r2SCAN+rVV10 predicts that rhombohedral Ag₂Te₂Se (R3̄m) has a bulk modulus K of 61 GPa.

r2SCAN meta-GGA predicts that monoclinic Be₃Zn₂Si₅N₁₀ (Pc) has a bulk modulus K of 224 GPa.

r2SCAN meta-GGA gives Cu3B5O9 (P212121) a bulk modulus K of 64 GPa.

r2SCAN meta-GGA predicts that monoclinic ZrPaSrKO₆ (P2₁) has a bulk modulus K of 130 GPa.

r2SCAN+rVV10 gives triclinic ReSb₅O₂₈S₄ (P1̄) a bulk modulus K of 50 GPa.

r2SCAN meta-GGA predicts that LiNbW3S8 (P63/mmc) has a bulk modulus K of 54 GPa.

r2SCAN+U gives MoTeO6 (C2/c) a bulk modulus K of 80 GPa.

r2SCAN meta-GGA gives monoclinic Al₂₄SnGe₄TcO₄₈ (P2) a bulk modulus K of 188 GPa.

r2SCAN+rVV10 gives CsK2Sc9Te12 (P-31m) a bulk modulus K of 45 GPa.

r2SCAN meta-GGA predicts that monoclinic RhCo₃ (C2/m) has a bulk modulus K of 215 GPa.

r2SCAN+U gives orthorhombic ordered Mg₁.₅Cd₀.₅VF₆ (Cmm2) a bulk modulus K of 102 GPa.

r2SCAN meta-GGA gives orthorhombic PdBaTe₂ (Cmcm) a bulk modulus K of 30 GPa.

r2SCAN meta-GGA predicts that triclinic Ta₄TiAlLa₄CsO₂₀ (P1̄) has a bulk modulus K of 53 GPa.

r2SCAN meta-GGA gives Ti2Si (P-62m) a bulk modulus K of 147 GPa.

r2SCAN meta-GGA predicts that monoclinic Nb₂Mg₃O₈ (C2/m) has a bulk modulus K of 118 GPa.

r2SCAN+rVV10 predicts that monoclinic SnAg₂Cs₂Te₂S₂ (C2/c) has a bulk modulus K of 25 GPa.